Relaxed structures from a DFT study of the gas-phase ligand exchange Ga(CH3)3 + Al(N(CH3)2)3 → Ga(N(CH3)2)(CH3)2 + Al(N(CH3)2)2(CH3)

They can include metastable forms and fragments. Learned potentials proposed many of the starting structures.

The products' complex (1 Al, 9 C, 1 Ga, 27 H and 3 N atoms, singlet), relaxed in ωB97X-D3(BJ):
41
pbc="F F F"
Ga -1.561 -0.982 -0.585
C -2.521 -0.443 -2.227
H -2.103 0.452 -2.712
H -2.503 -1.26 -2.966
H -3.58 -0.235 -2.002
C -2.139 -2.52 0.511
H -3.168 -2.37 0.877
H -1.496 -2.691 1.387
H -2.14 -3.445 -0.088
C 1.133 -0.912 2.237
H 1.105 -0.288 3.147
H 2.142 -1.358 2.189
H 0.427 -1.743 2.401
Al 0.729 0.141 0.626
C -1.481 1.893 -0.037
H -1.066 2.74 0.537
H -2.572 2.035 -0.131
H -1.056 1.931 -1.048
N -1.17 0.613 0.608
C -1.815 0.557 1.926
H -2.91 0.669 1.835
H -1.609 -0.405 2.412
H -1.444 1.362 2.585
C 1.862 2.476 -0.765
H 2.805 2.447 -1.351
H 1.75 3.517 -0.396
H 1.04 2.297 -1.473
N 1.863 1.515 0.312
C 2.96 1.774 1.225
H 2.895 2.786 1.676
H 3.945 1.715 0.716
H 2.971 1.046 2.049
C 1.035 -2.393 -0.719
H 2.138 -2.345 -0.741
H 0.708 -3.077 -1.522
H 0.731 -2.824 0.243
N 0.444 -1.06 -0.892
C 0.836 -0.516 -2.197
H 0.533 -1.192 -3.016
H 1.928 -0.364 -2.255
H 0.351 0.453 -2.375

An intermediate (1 Al, 9 C, 1 Ga, 27 H and 3 N atoms, singlet), relaxed in ωB97X-D3(BJ):
41
pbc="F F F"
Ga 0.522 -1.839 0.873
C -1.385 -0.803 1.319
H -1.686 -1.852 1.489
H -2.284 -0.387 0.825
H -1.319 -0.324 2.305
C 1.262 -2.121 2.677
H 0.725 -2.934 3.191
H 2.324 -2.408 2.63
H 1.185 -1.22 3.305
C 0.159 -3.255 -0.446
H -0.391 -2.866 -1.316
H -0.443 -4.062 0.001
H 1.095 -3.707 -0.812
Al -0.443 0.484 -0.062
C -1.144 3.246 -0.041
H -0.417 4.075 -0.177
H -2.017 3.672 0.495
H -1.492 2.938 -1.038
N -0.572 2.123 0.671
C -0.193 2.476 2.019
H 0.644 3.205 2.055
H -1.037 2.931 2.576
H 0.123 1.589 2.592
C 1.948 -0.562 -1.334
H 2.286 0.356 -1.846
H 1.209 -1.058 -1.974
H 2.822 -1.227 -1.219
N 1.353 -0.246 -0.031
C 2.321 0.46 0.815
H 2.586 1.438 0.378
H 3.246 -0.131 0.938
H 1.904 0.64 1.813
C -2.186 -0.682 -2.097
H -1.842 -1.401 -2.87
H -2.539 -1.278 -1.241
H -3.067 -0.157 -2.522
N -1.142 0.231 -1.702
C -0.638 0.997 -2.821
H -0.202 0.353 -3.613
H 0.154 1.695 -2.498
H -1.428 1.608 -3.304
